Q: What does r2SCAN+rVV10 give for zinc blende Al0.67Sc0.33N doped with Si on 12.5% of cation sites, charge-compensated by cation vacancies on 4.17% of cation sites (stress-free, one quasi-random Al24Sc16Si6N48 cell)?
A: The cell volume normalized per cation site is 22.97 Å^3.

Task: estimate the HSE06 ΔSCF result for an O atom (bonded to 4 In at 2.12 to 2.22 Å; 7.4 Å into the bixbyite In2O3 from the interface) in a stack of amorphous Al2O3 on bixbyite In2O3(001) (remark: atoms' shifts narrowly missed their lab check; one small model of the interface).
Answer: core-level O 1s binding-energy shift (relative to the mean line inside the bixbyite In2O3) 0.04 eV

Q: What does CCSD(T)//ωB97X-D3(BJ) give for the electron-attachment-induced fragmentation of vapor-phase ClO3 into ClO2⁻ and neutral O (remark: not checked against measurements)?
A: The thermochemical threshold E_th(0 K) is -0.64 eV.

Task: estimate the r²SCAN result for defect complex of Hf_In and H near the interface of amorphous HfO2 on amorphous In2O3 (3.0 Å into the amorphous In2O3 from interface 1) (remark: one site in one model; not checked against measurements).
Answer: passivation reaction energy at the midgap Fermi level of amorphous In2O3, chemical potential set by H2 molecules (negative if exothermic) -1.91 eV

Task: estimate the transition-state theory on optB88-vdW//r2SCAN+rVV10 result for the reaction O-H* + TiCl4 → O-TiCl3* + HCl on amorphous TiO2 with 4.1 OH per nm² (1.46 nm² cell, gas at 10 Pa) (remark: r2SCAN+rVV10 missed its lab check on sticking probabilities; a higher saddle may lie on the way; one patch of a glass that a learned potential made).
Answer: log10 k_r (reverse reaction, k_r in s⁻¹) at 250 °C 10.4 and log10 of the probability of reaction per gas-surface collision at 250 °C 0.0

Task: estimate the optB88-vdW//rev-vdW-DF2 result for Al(hfac) adsorbed on Ir(111) (hfac: hexafluoroacetylacetonate) (remark: the same calculation in rev-vdW-DF2 missed its lab check).
Answer: formation energy w.r.t. Al(s) + H2O(g) + CH4(g) + HF(g) + H2(g) 5.60 eV

Q: What does r²SCAN give for Al incorporated on the B sublattice (AlB) in hexagonal BN (at the measured lattice, charge 0) (remark: such values missed their lab check)?
A: The mean initial-state N 1s binding energy shift of 3 atoms at 1.7 Å from the defect centre, relative to the pristine crystal is -1.27 eV, the initial-state N 1s core-level binding energy shift relative to the pristine crystal for an atom 2.1 Å from the defect center is 1.43 eV, the mean initial-state N 1s binding energy shift of 2 atoms at 3.0 Å from the defect centre, relative to the pristine crystal is -0.11 eV and the initial-state N 1s core-level binding energy shift relative to the pristine crystal for an atom 3.5 Å from the defect center is 0.38 eV.

Task: estimate the r2SCAN on r2SCAN+rVV10 geometries result for a C atom (bonded to 2 O and C) of intact adsorbed acetic acid on clean GaAs(110) surface (coverage 0.74 per nm²) (remark: less sure, as electrons probably drifted into a level that the hole pulls down).
Answer: net Bader charge of the core-ionized carbon atom, core-hole charge included 0.39 e and core-hole-induced increase in the adsorbate's Bader electron count (overestimates CT) 0.67

Q: What does transition-state theory on rev-vdW-DF2//r2SCAN+rVV10 give for HfCl4 adsorbed on a full inhibitor layer of trimethoxy(propyl)silane (bound by Si(nPr)(OMe)3 + H* → SiC5H13O2* + CH4O; 2.5 per nm²) on a-HfO2 (6.7 OH/nm²) (1.19 nm² cell) (remark: not checked against measurements; it binds more strongly between the inhibitors; one patch of a glass that a learned potential made; rates may be too high at low temperature; with estimated vibrations)?
A: The activation energy of non-dissociative desorption at 250 °C (Arrhenius) is 0.85 eV, the base-10 logarithm of the rate constant for desorption of the intact molecule in s⁻¹ at 150 °C is 8.1, the base-10 logarithm of the rate constant for desorption of the intact molecule in s⁻¹ at 250 °C is 10.1 and the base-10 logarithm of the rate constant for desorption of the intact molecule in s⁻¹ at 350 °C is 11.4.

Task: estimate the r2SCAN+rVV10 result for the reaction [C5H6O2]H* + Hf(MeCp)2Me(OMe) → [C5H6O2]Hf(MeCp)2(OMe)* + CH4 (Hf(MeCp)2Me(OMe) = methoxo(methyl)bis(methylcyclopentadienyl)hafnium) at a full inhibitor layer of acetylacetone (enol) (bound by Hacac → C5H7O2* + ½ H2; 2.5 per nm²), less one molecule per cell, on clean Ru(0001) surface (1.57 nm² cell) (remark: not checked against measurements).
Answer: ΔE‡ relative to the separated reactants 0.33 eV, activation energy E_a referenced to the adsorbed state 1.62 eV, final-state energy with products adsorbed, relative to reactants at infinite separation -2.28 eV and reaction energy to the fully separated products, referenced to the separated reactants -2.10 eV

Task: estimate the r2SCAN+rVV10 result for amorphous Al2O3 with 7.2 F per nm², with adsorbed SiH2Cl2 (coverage 0.90 per nm², intact) (remark: one small patch, and a learned potential made the glass; the surface is metastable, as it has a lower form).
Answer: Bader charge on the adsorbate (net, positive for electron loss) 0.04 e and shift in the local vacuum level above the surface upon adsorption -0.41 eV

Task: estimate the r2SCAN-D4//ωB97X-D3(BJ) result for gaseous Si2 (name: disilicon) (remark: the singlet is spin-contaminated, so the true gap is probably about twice this).
Answer: electronic energy of the singlet state with respect to the triplet state 0.10 eV

Task: estimate the r2SCAN-D4//ωB97X-D3(BJ) result for the gas-phase dissociative ionization e⁻ + tBu → Me2C=CH2 + H⁺ + 2 e⁻ (parent molecule: tert-butyl radical) (remark: not checked against measurements).
Answer: thermochemical threshold E_th(0 K) 15.35 eV

Task: estimate the r2SCAN+rVV10 result for the reaction Si-N + NH3 → Si-NH2 + H-N of one molecule with one Si-N bond in Si4O5N2 (amorphous) (at one 1.71 Å bond picked as typical, with the attacked Si bonded to 1 O and 3 N, and the leaving N to 3 Si at angles of 113° and 119° to the bond, at the transition state) (remark: a learned potential made the glass; the attacked bond doesn't fully break).
Answer: magnitude of the imaginary frequency with all other glass atoms fixed 1117 cm-1, leaving-group distance d(Si–N_lg) at the attacked Si 1.90 angstrom, distance of the molecule's nitrogen atom from the attacked silicon atom 1.86 angstrom, interatomic distance between the reacting molecule's N and the migrating H 1.46 angstrom and distance between the leaving-group nitrogen and the transferring hydrogen 1.20 angstrom

Q: What does RPBE//r2SCAN+rVV10 give for the reaction O-H* + HfCl4 → O-HfCl3* + HCl (first ligand exchange) on a-InGaZnO4 with 6.9 OH/nm² (1.16 nm² cell) (remark: not checked against measurements; a more strongly bound state lies off this path; one patch of a glass that a learned potential made)?
A: The binding energy before reaction (negative if bound) is -0.83 eV.

Q: What does rev-vdW-DF2 give for AlI3 adsorbed on Al/Rh-terminated RhAl(110) precovered with 2.8 Me-amd per nm² (1.77 nm² cell, Me-amd: N,N'-dimethylacetamidinate) (remark: it may split as it lands)?
A: The Bader charge on the adsorbate (net) is 0.01 e, the adsorption-induced work function shift Δφ is 0.60 eV and the top harmonic vibrational frequency of the adsorbed species is 360 cm-1.

Q: What does scalar-relativistic Hartree-Fock give for an isolated system of one neutral tungsten atom and one neutral bismuth atom (lowest electronic state found, spin-unrestricted) (remark: unlike r2SCAN's)?
A: The number of spin-up minus spin-down electrons with the atoms 1.5 Å apart is 5 and the number of spin-up minus spin-down electrons with the atoms 1.6 Å apart is 5.

Q: What does detailed balance with unit sticking on rev-vdW-DF2 give for Al(acac)(CH3)2 adsorbed on Ni(111) (acac: acetylacetonate) (remark: this method missed its lab check on binding energies; some starts fell apart, so it may be short-lived)?
A: The log10 of the desorption rate constant in s⁻¹ at 200 °C is 6.0, the log10 of the desorption rate constant in s⁻¹ at 300 °C is 8.5 and the log10 of the desorption rate constant in s⁻¹ at 400 °C is 10.2.

Q: What does r2SCAN + transition-state theory with r2SCAN vibrations give for a missing Al atom (VAl) in AuAl2 [Fm-3m] (remark: this method missed its lab check on diffusion in compounds)?
A: The log10(D_defect / cm² s⁻¹) at 300 °C is -10.8.

Q: What does r²SCAN give for near-interfacial V_O in an amorphous Al2O3/InGaZnO4 bilayer, both layers amorphous (0.2 Å into the amorphous InGaZnO4 from interface 1, total charge 0, reaction: the O vacancy + H2 → 2 H on its cations) (remark: one path at one site in one model; not checked against measurements)?
A: The energy of the reaction-path starting point relative to the neutral site and H2 at infinite separation is 0.38 eV and the energy of the reaction-path end point relative to the neutral site and H2 at infinite separation is 0.84 eV.

Task: estimate the r2SCAN+rVV10 result for a coherently strained V film on bare TiC(100) (1 monolayer).
Answer: work function Φ 3.65 eV, d_min(first layer–C_sub) 2.01 angstrom, first-layer Bader charge per atom 0.33 e, magnitude of the Hirshfeld spin moment per top-layer atom 2.47 Bohr magnetons and first moment of the top layer's d-projected DOS relative to E_F 0.78 eV

Task: estimate the HSE06 ΔSCF on r2SCAN+rVV10 geometries result for a C atom (in CH2O; bonded to 2 H and O, and to O of the surface) of reacted HCHO (inserted into a surface Si-O bond) on a-SiO2 (4.1 OH/nm²) (coverage 0.69 per nm²) (remark: not checked against measurements; one small patch, and a learned potential made the glass; the surface is metastable, as it has a lower form; other products may be lower).
Answer: C 1s core-level shift with respect to gaseous HCHO (its C bound to 2 H and O) -0.20 eV

Q: What does RPBE//r2SCAN+rVV10 give for the reaction Mo(C6H6)2 → C12H11Mo* + H* (by C-H scission) on clean W(110) surface (1.13 nm² cell) (remark: not checked against measurements; a structure isn't fully relaxed)?
A: The annealed-surface reaction energy, separated reactants to adsorbed products is -1.54 eV.

Task: estimate the HSE06 on r2SCAN geometries result for an O atom (bonded to 3 In and 1 Zn at 2.11 to 2.35 Å) in amorphous phase of In-Ga-Zn-O with 5:1:3 cation stoichiometry (defect-free, quenched sample 1) (remark: such values missed their lab check; a learned potential made the glass).
Answer: nuclear quadrupole coupling constant C_Q of ¹⁷O 4.04 MHz